DFT-HSE06 gives BaCO3 [Pmmn] a net spin moment of 0.00 μB per atom. DFT-r2SCAN predicts that PtBe4Al [P63mc] has a net spin moment of 0.00 μB per atom. r²SCAN+U predicts that Cu2MgO3 [Pmmn] has a net spin moment of 0.00 μB per atom. r²SCAN+rVV10 predicts that BaBi2O4 [C2/m] has a net spin moment of 0.00 μB per atom. DFT-PBEsol gives Cs3AgAl4O8 [P-1] a net spin moment of 0.00 μB per atom. DFT-r2SCAN gives MgZnSb4 [F222] a net spin moment of 0.00 μB per atom. r²SCAN+rVV10 gives NaLiY3Te2Se3 [R3m] a net spin moment of 0.00 μB per atom. r²SCAN+U gives Ca2CuNi2V3O12 [P2_1/c] a net spin moment of 0.00 μB per atom.